Calculated properties

crystal; symmetry; system; theory; substitution energy E_sub [eV]
LiNbO3-type zinc metastannate; -; Pd_Sn, 1 in 8; DFT-HSE06; 4.53
Ba2OFAt; C2/m, monoclinic; La_Ba (5-fold site), 1 in 12; r2SCAN+rVV10; 0.04